Computed values

When a 2D form of ordered InTe₀.₅Se₀.₅ (R3m) (2L) is calculated with PBE+D3, the computed smallest direct gap is 0.906 eV.
We ran EAM (force field) on the Fe₂Pt₃Ni (001) surface (P2/m) (19.8 Å thin film) and found that its surface energy per unit area is 2.43 J/m^2.